Simulation summary

Bi1 Ta1 Ti2 (space group P4/mmm) / PET-OMAD-S (machine-learned potential) (remark: without LO-TO splitting) / highest optical phonon frequency at Γ: 219 cm⁻¹
Cu2 Rh1 Se4 (space group P2/m), (001)-oriented surface, 11.4 Å thick film / r²SCAN / γ_surf: 0.5 J m⁻²
Mg1 Se2 Sr1 (space group R-3m), (11-20)-oriented surface, 10.3 Å thick film / TASK / ionization potential: 4.3 eV
Se2 Te4 Zr3 (space group P-3m1), neutral V_{Zr} (next to 6 Te), 36-atom host supercell / r²SCAN+D3(BJ) / average nearest-neighbor outward relaxation at the defect site: -0.032 Å / maximum host-atom displacement Δr_max: 0.084 Å
Fr1 Ga1 S1 Se1 (space group P-1), (100)-oriented surface, 11.1 Å thick film / GGA-PBEsol / electron affinity: 2.9 eV
C5 Ta2 W1 Zr2 (space group Cm), Ti_{Zr} (site 2 of 2), 1/6 substitution / r²SCAN / substitution energy: 0.2 eV
Al1 Ni1 O4 Sc1 (space group Imma), neutral V_{Sc}, supercell size: 28 atoms, reference: pure elements / GGA-PBEsol (remark: not the ground state; doubtful) / ΔE_f: 10.1 eV
Ba1 Fe1 H8 Mg2 (space group P-3m1) / HSE / unit-cell edge length a: 4.526 Å / length of lattice vector c: 6.878 Å / crystallographic density D_x: 3.400 g/cc / average nearest-neighbor distance ⟨d_NN⟩: 1.780 Å / shortest interatomic contact: 1.572 Å
Mo1 S1 Se3 W1 (space group Pm) / rev-vdW-DF2 (remark: doubtful) / electron effective mass m*: 0.66 m₀
C1 Mo3 N1 Ta1 (space group Imm2) / r²SCAN / unit-cell edge length a: 4.310 Å / b lattice parameter: 4.333 Å / length of lattice vector c: 8.011 Å / crystallographic density D_x: 10.98 g/cc / average nearest-neighbor distance ⟨d_NN⟩: 2.095 Å / shortest interatomic contact: 2.087 Å
Hf2 O11 Sr4 Ti2 (space group Pm) / r²SCAN / average distance from Ti to its 5 nearest neighbors: 1.968 Å / average distance from Hf to its 5 nearest neighbors: 2.057 Å
Nb4VN5 (space group P-6m2), neutral H interstitial, 40-atom cell / r²SCAN+rVV10 / average DOS within approximately ±0.4 eV of the Fermi level: 0.133 states/eV per atom
B1 Co1 N1 Sc1 (space group P4/nmm) / GGA-PBEsol / average DOS within approximately ±0.2 eV of the Fermi level: 0.298 states/eV per atom / VRH shear modulus G: 122.9 GPa / Hill-averaged Young's modulus: 312.6 GPa / single-crystal elastic constant C11: 337.3 GPa / single-crystal elastic constant C12: 174.5 GPa / single-crystal elastic constant C13: 145.7 GPa
Sb1 Sc4 Se2 Te1 (space group P2/m) / DFT-LDA / V/N: 21 Å3/atom
Cs2 Pd1 S2 (space group Cmc2_1) / r²SCAN+SOC (remark: doubtful: it includes the strain energy of another functional's geometry) / E_form: -1.0 eV/atom
Nb5Te4 (space group I4/m), I substituting for Te, 1 in 12 / r²SCAN (remark: doubtful: the cells may differ in a second way, such as a distortion that only some of them made, so their differences needn't come from the stated change) / substitution energy: 0.3 eV
Hf8 Si1 (space group I4/mmm) / HSE (remark: doubtful: it includes the strain energy of another functional's geometry) / E_form: 0.0 eV/atom
As4 Cu1 Pd1 Sr2 (space group Amm2), (010)-oriented surface, 11.0 Å thick film / r²SCAN / average nearest-neighbor distance ⟨d_NN⟩: 2.650 Å / film thickness measured between the outermost atomic centers: 9.250 Å / shortest interatomic contact: 2.389 Å
Na2 S4 Sn1 Zn1 (space group I-42m) / r²SCAN / single-crystal elastic constant C44: 3.65 GPa / polycrystalline Poisson's ratio ν (Hill average): 0.401
Ge4 Si5 Sn3 (space group P1), neutral V_{Si} (next to 2 Ge, 1 Si and 1 Sn), 24-atom host supercell / HSE / average DOS within approximately ±0.4 eV of the Fermi level: 0.156 states/eV per atom
Al1 Ca1 Cu2 (space group R-3m) / r²SCAN+D3(BJ) / average DOS within approximately ±0.2 eV of the Fermi level: 0.397 states/eV per atom / average electron speed at the Fermi level: 7.920 10⁵ m/s
TiAu9 (space group C2/m) / HSE / calculated band-gap energy: 0.0 eV
Co1 Rh1 Ta1 Zn1 (space group I-4m2), (100)-oriented surface, 8.0 Å thick film / DFT-LDA (remark: doubtful: it includes the strain energy of another functional's geometry) / γ_surf: 3.1 J m⁻²
Co1 Ni2 Pd1 (space group P4/mmm) / EAM (force field) / V/N: 12 Å3/atom